According to MS-PBEl, PtPdSe₂ (space group Pmmm, No. 47) (lattice parameters set to PdPtS₂ values) has a calculated E_gap of 0.0 eV.

At the DD-RSH-CAM level, TlSbF6 (space group R-3m) (+3% shear strain between [1-100] and [11-20]) shows a calculated direct band gap of 8.140 eV.